First-principles data

Within PBEsol on HSE06 geometries, Cd on Al's site in α-Al2O3 (R-3c) (charge +1, spin 1, about C3 symmetry, nucleus: Al with 6 O at 1.85 to 1.98 Å, 1.88 Å from the atom with the most spin, mean of 3 alike) is found to have a quadrupole coupling eQVzz/h of ²⁷Al of 1.74 MHz and a net spin on the atom (in its Voronoi cell) of 0.000 electrons. An O atom (bonded to 2 Si at 1.61 Å with an angle of 134°; 2.6 Å from the defect's centre; 1.3 Å into the amorphous SiO2 from the Si/SiO2 interface at the channel's upper face) at interstitial O (charge 0; 0.8 Å into the Si from the Si/SiO2 interface at the channel's upper face) in a stack of HfO₂ on Si(001) with an interfacial SiO₂ layer was studied in HSE06 ΔSCF (remark: atoms' shifts narrowly missed their lab check; one small model of the interface), where its core-level O 1s binding-energy shift (relative to the mean line inside the amorphous SiO2 on the channel's upper face without the defect) equals -0.35 eV. Within DFT-r2SCAN, an O atom (bonded to 3 In and 1 Ga; 3.21 Å from the defect) at an O vacancy holding one H (charge -1; as H on metal; the missing O was bonded to 1 In and 2 Zn; nearest metals Zn at 1.8 Å, In at 1.9 Å, Zn at 1.9 Å, In at 3.1 Å and Ga at 3.5 Å) in non-crystalline In–Ga–Zn oxide with [In]:[Ga]:[Zn] = 3:1:2 (remark: not checked against measurements; a learned potential made the glass; it may ionize in a larger cell; metals trap two of the electrons, and in HSE06 such forms are almost never as stable as charge +1; without the cell's charged background, about 0.2 eV higher per unit of positive charge; with the core hole its sign may differ) is found to have an initial-state O 1s binding-energy shift (relative to its element's mean in the defect-free film) of 0.03 eV and an initial-state O 1s binding-energy shift (relative to the same atom without the defect) of -0.37 eV. Within RPBE//rev-vdW-DF2, Nb(CH₃)₃Cl₂(ads) → Nb(CH₃)₃Cl(ads) + Cl(ads) on NbSi₂(10-12) (Si termination, Si precoverage 13.7 nm⁻²) (lateral cell area: 1.53 nm²) (remark: the layer has a lower arrangement that the search missed; the barrier may be too high, as the path starts above the reactants' lowest state) is found to have an energy of the transition state relative to the gas-phase reactant of 1.37 eV and an energy of the transition state less that on the clean surface, both relative to the gas of 0.77 eV. An O atom (bonded to 4 In at 2.11 to 2.32 Å) in amorphous In-Zn oxide (In:Zn = 2:1) (defect-free, quenched sample 6) was studied in LAK on r2SCAN geometries (remark: such values missed their lab check; a learned potential made the glass), where its quadrupole coupling C_Q of ¹⁷O equals 2.54 MHz. The reaction O-GaMe2* + N2O → O-GaMe(OMe)* + N2 (oxidant's insertion; following O-H* + GaMe3 → O-GaMe2* + CH4; the grafted Ga is bonded to one O and one OH of the surface) on α-cristobalite SiO₂(101) with a single-silanol density of 4.9 nm⁻² (lateral cell size 1.63 nm²) was studied in HSE06-D3(BJ)//r2SCAN+rVV10, where its lowest unoccupied level of the slab (after the step, with any gaseous product gone, relative to vacuum) equals -1.22 eV. V_As near the Al₂O₃/In₀.₅Ga₀.₅As(110) interface (7.1 Å deep in In₀.₅Ga₀.₅As, measured from interface 1 (upper (110) face of In₀.₅Ga₀.₅As against Al₂O₃), 2 Ga + 2 In neighbours) was studied in DFT-HSE06 (remark: one site in one model; one charge is only metastable; this method missed its lab check), where its transition level above valence band of amorphous Al2O3 (+1/-1) equals 4.63 eV and its transition level below conduction band of amorphous Al2O3 (+1/-1) equals 0.81 eV. Within HSE06 ΔSCF on r2SCAN geometries, an O atom (neighbours Ga at 1.82 Å (which has 4 O), Zn at 1.93 Å (4 O), Zn at 1.96 Å (3 O); 2.5 Å from the defect) at an O vacancy (charge 0; the missing O was bonded to 1 Ga and 3 Zn; nearest metals Zn at 1.5 Å, Zn at 1.6 Å, Zn at 1.6 Å, Ga at 2.6 Å and Zn at 3.2 Å) in a-GaZnO (Ga:Zn = 1:5) (remark: not checked against measurements; a learned potential made the glass) is found to have a core-level O 1s binding-energy shift (relative to its element's mean in the defect-free film) of -0.76 eV. A complex of zirconium substituting for gallium and an oxygen vacancy defect (ZrGa–VO) in β-Ga₂O₃ (C2/m, No. 12) (CN(Ga site) = 6 O at 2.00 Å on average, CN(O site) = 3 Ga at 1.87 Å on average, total moment 1 μ_B in the +2 charge state and 0 μ_B in the +1 charge state, using the metastable structure of the +2 charge state) was studied in HISS (remark: one charge is never the lowest (negative U); the pair isn't bound at some charges; the host also self-traps holes; such values missed their lab check), where its vertical emission energy if radiative (hole capture at charge +1) equals 0.74 eV and its vertical photoionization energy (hole release from charge +2) equals 3.84 eV. Within r2SCAN+rVV10//rev-vdW-DF2, SiCl₃(ads) → SiCl₂(ads) + Cl(ads) on NiSi₂(111) (Si termination, O precoverage 7.8 nm⁻²) (lateral cell area: 1.15 nm²) (remark: the same calculation in rev-vdW-DF2 missed its lab check on clean surfaces' barriers; the surface itself rearranges; the layer rearranges into a lower form than its reference; the layer has a lower arrangement that the search missed; counts from the reactant's rearranged layer; the search may have missed a lower arrangement of the layer; may include a further rebuilding of the surface) is found to have an activation barrier from the adsorbed reactant of 0.21 eV. Gadolinium substituting for niobium (GdNb) in ferroelectric NbLiO₃ (R3c, No. 161) (using elemental reference phases for the atomic chemical potentials) was studied in DFT-HSE06 (remark: a hybrid suits this metal reservoir poorly; the guest's 4f shell is frozen; not checked against measurements), where its formation energy with Fermi level in mid gap equals 1.60 eV, its most stable charge with Fermi level in mid gap equals -2 e, its formation energy with Fermi level at valence band top (charge +4) equals -2.03 eV, its formation energy with Fermi level at valence band top (charge +2) equals 0.88 eV and its formation energy with Fermi level at valence band top (charge -2) equals 6.74 eV. Within DFT-HSE06, zirconium substituting for aluminum (ZrAl) in AlGaSb₂ (P-4m2, No. 115) (chemically ordered alloy) (remark: this method missed its lab check on levels) is found to have a zero phonon line (hole capture at charge 0) of 0.58 eV, a relaxation energy (hole capture at charge 0) of 0.07 eV, an emission peak if radiative (hole capture at charge 0) of 0.52 eV and an emission width at 300 K (hole capture at charge 0) of 0.14 eV. Within ωB97M-V/SMD//B3LYP-D4 with no outer waters, [Fe(C₃H₄N₂)₂(H₂O)₄]³⁺(aq) + C₃H₄N₂(aq) ⇌ [Fe(C₃H₄N₂)₃(H₂O)₃]³⁺(aq) + H₂O (ligand, in any protonation state: imidazole) (remark: this method missed its lab check; the method's mean absolute error on like measurements is 9.3 log units) is found to have a log10 of the binding constant at 25 °C of 5.3 and a standard Gibbs energy of reaction at 25 °C of -30.5 kJ/mol. Within DFT-r2SCAN, one N atom captured by the Al monovacancy in AlNi₃ (Pm-3m, No. 221) (N-Ni coordination number 5, one Ni leaves its site to form the antisite Ni_Al) (remark: run without spin, though r2SCAN would give the crystal moments; rough, from a coarse k-mesh) is found to have a relaxation volume of 2.4 Å³. the post-reaction complex of the ligand exchange MoOCl₄ + In(CH₃)₃ → MoO(CH₃)Cl₃ + In(CH₃)₂Cl in the gas phase (S = 0) was studied in ωB97M-V//ωB97X-D3(BJ) (remark: not checked against measurements), where its enthalpy at 298 K relative to the separated reactants equals -159.6 kJ/mol. S on Ge's site next to S on Ge's site in diamond-cubic Ge (Fd-3m) (at the measured lattice, charge +2, D3d symmetry, local vibrational mode: the 2nd highest of 2, 2-fold degenerate) was studied in RPBE, where its harmonic wavenumber (64-site cell, one k-point) equals 303 cm-1. Within PW6B95-D3(BJ)//ωB97X-D3(BJ), the gas-phase oxidative addition NbCp(CO)3 + SiH2Cl2 → NbH(SiHCl2)Cp(CO)3 (remark: the same calculation in ωB97M-V missed its lab check on transition metals' reaction enthalpies) is found to have a reaction enthalpy at 298 K of -131.8 kJ/mol. An ordered alloy with S on 1 of 8 P sites in InP (F-43m) (neutral In8P7S cell of symmetry F-43m, in tension along [111], other stresses relaxed) was studied in DFT-r2SCAN, where its volume change (at 1% tensile strain) equals 0.4 %, its volume change (at 2.5% tensile strain) equals 1.1 %, its volume change (at 5% tensile strain) equals 2.2 %, its volume change (at 7.5% tensile strain) equals 3.6 %, its volume change (at 10% tensile strain) equals 5.0 % and its volume change (at 12.5% tensile strain) equals 6.7 %. Within DFT-HSE06, a complex of gallium substituting for indium and an indium vacancy defect (GaIn–VIn) in bixbyite In₂O₃ (Ia-3, No. 206) (on In bonded to 6 O at 2.19 Å on average and In bonded to 6 O at 2.19 Å on average, magnetization 1 μB per cell at charge -2 and 0 μB per cell at charge -3, not the lowest-energy form at charge -3) (remark: one charge is never the lowest (negative U); the carrier changes its orbital on the way; the host also self-traps holes; such barriers missed their lab check, and real ones can be far lower) is found to have a Marcus capture barrier (hole capture at charge -3) of 0.18 eV. An ordered monolayer of the phosphonic acid C12H27O3P (R-PO(OH)2 → RPO3H* + ½ H2, R = dodecyl) on unmodified copper (110) was studied in optB88-vdW on rev-vdW-DF2 geometries (remark: not checked against measurements; a thicker slab binds a little more weakly; a small difference, which magnifies errors), where its reaction energy per added molecule (on going from 3.19 to 3.72 per nm², negative if favourable) equals -4.5 eV and its reaction energy per added molecule (on going from 3.72 to 4.46 per nm², negative if favourable) equals -4.0 eV. Within B2GP-PLYP-D3(BJ)//ωB97X-D3(BJ), the gas-phase dissociative ionization e⁻ + CoCp(thf) → CoCp⁺ + THF + 2 e⁻ (thf: tetrahydrofuran) (remark: not checked against measurements) is found to have a thermochemical threshold energy at 0 K of 8.23 eV. Within DFT-r2SCAN, an added boron atom in amorphous TaN (in one cell, at the highest saddle of the easiest endless path, with nearby atoms N 2.03, Ta 2.08, Ta 2.13, Ta 2.26, Ta 2.27, Ta 2.28, Ta 2.53 Å away) (remark: a learned potential made the glass) is found to have a Bader charge of B of -1.23 e, a rough partial volume of B of 12.6 Å³ and a largest displacement of a host atom (one of N) of 0.99 Å. An F atom (in C4F6; bonded to C; F-C 1.39 Å; one of 3 alike) of reacted hexafluorobutadiene (inserted into a surface Ge-Si bond) on Si₀.₅Ge₀.₅(100) passivated with OH on the Si end and H on the Ge end of every dimer, switching sides from one dimer to the next in the row (θ = 0.82 nm⁻²) was studied in PBEsol ΔSCF on r2SCAN+rVV10 geometries (remark: not checked against measurements; one random arrangement of the alloy; other products may be lower), where its core-level F 1s binding-energy shift (relative to F bonded to C in gaseous C4F6, a mean over 6 such atoms) equals -3.20 eV. Within r2SCAN+rVV10, h-BN-like AlN with 6.25% Hf and 2.08% compensating vacancies on the cation sublattice, constrained to be planar (Al₄₄Hf₃N₄₈ SQS supercell, one configuration, coherent with wurtzite (0001) at -3% biaxial strain) is found to have a mean Bader charge of Al of 2.52 e, a mean Bader charge of Hf of 2.33 e and a mean Bader charge of N of -2.46 e. Re/1T-HfS₂ monolayer with one upper-face S monovacancy (one Re atom, no substrate) was studied in rev-vdW-DF2 on r2SCAN+rVV10 geometries (remark: the same calculation in r2SCAN+rVV10 missed its lab check), where its binding energy (at its deepest site, against the free atom, positive if bound) equals 4.97 eV, its energy relative to the free atom (at the transition state for passing through) equals -3.17 eV, its energy relative to an adatom on the pristine sheet (at its deepest site) equals -0.68 eV and its energy relative to an adatom on the pristine sheet (at the transition state for passing through) equals 1.11 eV. A surface S atom (bonded to H, and to 2 O of the adsorbate; 0.9 Å above the adsorbate-free surface's top heavy atom) beside reacted O3 (split into HO2 (with H from the slab, on S) and HOS (with SH from the slab, on Zn)) on zinc-blende ZnS(110), with one H2S for each top Zn, a third of them split into SH and H (coverage 0.82 per nm²) was studied in r2SCAN ΔSCF on r2SCAN+rVV10 geometries (remark: its lab check passed, but had no case like this; the surface is metastable, as it has a lower form; other products may be lower; less sure, as electrons probably drifted into a level that the hole pulls down), where its core-level S 2p3/2 binding energy (from the vacuum level of the adsorbate-free surface, calibrated to one measured line) equals 172.29 eV, its core-level S 2p3/2 binding-energy shift (relative to the substrate's own line) equals 5.92 eV and its final-state (screening) part of the S 2p3/2 shift (relative to the substrate's own line) equals 1.27 eV. Within DFT-r2SCAN, a complex of tantalum substituting for hafnium and interstitial oxygen (Ta_{Hf}–Oᵢ) in ZrHfO₄ (Pc, No. 7) (polar orthorhombic phase, alternating Hf/Zr (001) layers, charge state +1, O site coordinated by 2 Zr (2.04–2.16 Å) and 1 Hf (2.13 Å)) is found to have a Bader charge of O (mean over 2 atoms 3.8 Å from the defect's centre) of -1.30 e and a Bader charge of Hf (one atom 3.9 Å from the defect's centre) of 2.67 e. Within LDA on r2SCAN+rVV10 geometries, an unsupported (101) nanosheet comprising 6 cationic layers of t-ZrO₂ (P42/nmc) (indices referred to a 3.6 × 3.6 × 5.2 Å cell, clean surfaces, 2 Lu substituting for Zr and 1 O vacancy per 45 Å² surface cell, dopants in the second cation layer from the surface) (remark: the same calculation in r2SCAN+rVV10 missed its lab check; the doped film is only metastable with the dopants in the middle) is found to have a segregation energy from the film's middle (negative if favorable) of -0.414 eV per Lu. Within DD-r2SCAN, a complex of lithium substituting for zinc and nitrogen substituting for oxygen (LiZn–NO) in ZnGaInO₄ (P2/m, No. 10) (cation-ordered model, O sublattice site surrounded by 2 Ga + 2 Zn at 2.03 Å on average, spin moment 2 μB at charge +2 and 1 μB at charge +1, higher-energy local minimum at charge +2) (remark: one charge is never the lowest (negative U); such barriers missed their lab check, and real ones can be far lower) is found to have a classical capture barrier from the configuration-coordinate curves (electron capture at charge +2) of 0.16 eV, a Marcus capture barrier (electron capture at charge +2) of 0.17 eV, a classical capture barrier from the configuration-coordinate curves (hole capture at charge +1) of 0.00 eV and a Marcus capture barrier (hole capture at charge +1) of 0.00 eV. Within DD-PBE0 on HSE06 geometries, C on N's site next to a vacancy of B in BN (F-43m) (charge 0, spin 1, about C3v symmetry, nucleus: B with 3 N at 1.55 to 1.59 Å and 1 C at 1.56 Å, 3.04 Å from the atom with the most spin, mean of 3 alike) is found to have an isotropic ¹¹B hyperfine coupling a of 1.53 MHz, an axial ¹¹B hyperfine coupling b (A∥ = a + 2b) of 0.54 MHz, a quadrupole coupling eQVzz/h of ¹¹B of -1.09 MHz and a net spin on the atom (in its Voronoi cell) of 0.002 electrons. the step CoH* + H* ⟶ H₂* + Co* on the mixed Co/Si-terminated CoSi₂(110) slab was studied in RPBE//rev-vdW-DF2 (remark: this method puts whole depositions too far uphill), where its reaction energy (each species adsorbed separately) equals -0.08 eV. Intact adsorbed AlEt3 on bare (0001) β-Si₃N₄ (θ = 0.67 nm⁻²) was studied in r2SCAN on r2SCAN+rVV10 geometries (remark: the surface is metastable, as it has a lower form; at best metastable, as a reacted form is lower), where its shift of the vacuum level by the adsorbate (relative to the adsorbate-free surface) equals -1.10 eV.